First-principles data

Crystal & Symmetry & Case & Method & Atomic volume [A^3/atom] \\
\hline
ordered Hf$_{0.5}$Ti$_{0.5}$O$_{2}$ & P2/c & superlattice with 2/2 periodicity & DFT (PBE) & 12.9 \\